Computed values

HSE06 predicts that a boron–nitrogen divacancy (VB–VN) in c-BN (charge +1, spin 1/2, about Cs symmetry, nucleus: B with 4 N at 1.47 to 1.60 Å, 3.06 Å from the atom with the most spin, mean of 2 alike) (remark: in a test radical the isotropic part was over 25% off the all-electron value) has a principal ¹¹B hyperfine value (smallest in size) of -2.30 MHz, a principal ¹¹B hyperfine value (middle in size) of -4.21 MHz, a principal ¹¹B hyperfine value (largest in size) of -4.88 MHz and a core-polarization part of the isotropic ¹¹B hyperfine coupling of 0.38 MHz.